[r2SCAN+rVV10] adsorbate-free Ir(111), reaction RuO4 → RuO3* + O* (dissociative adsorption), A = 1.02 nm² per surface cell: Bader partial charge of the reacting ruthenium atom at the transition state = 1.89 e, Bader partial charge of the reacting oxygen atom at the transition state = -0.84 e